Computed values

We ran RPBE//rev-vdW-DF2 on the dissociation of adsorbed H₂O into OH* and H* on Ru(0001) bearing 2.9 trimethylenemethane per nm² (1.02 nm² cell, tmm: trimethylenemethane) (remark: not checked against measurements) and found that its ΔE_r (each adsorbed species calculated separately) is 0.30 eV. When an O atom (bonded to 3 In and 1 Ga at 1.97 to 2.20 Å) in amorphous indium gallium oxide with an atomic In:Ga ratio of 1:1 (quenched structure 8, no defects) is calculated with HSE06 on r²SCAN geometries (remark: such values missed their lab check; a learned potential made the glass), the C_Q(¹⁷O) is -2.33 MHz. We ran rev-vdW-DF2 on a cluster of 6 W atoms on the bare (010) surface of α-MoO₃ (unreacted on the surface) (remark: the same calculation in r2SCAN+rVV10 missed its lab check; may include a change of the surface itself; an atom lies within the surface; rests on an intact structure that is metastable against reacting with the surface; the flat form may be barely stable, or a saddle; the flat form isn't level) and found that its heaped or upright minus flat-lying energy difference is -1.15 eV. When SiH₃SiH₂SiH₂ on silicon-terminated tetragonal MoSi₂(112) with a pre-existing N(CH₃)₂ coverage of 4.0 per nm² (in-plane cell area 1.24 nm²) is calculated with rev-vdW-DF2, the shortest bond from adsorbate Si to surface Si is 2.38 Å, the Si–H bond length in the adsorbate is 1.50 Å and the largest Si-Si bond length inside the adsorbate is 2.36 Å.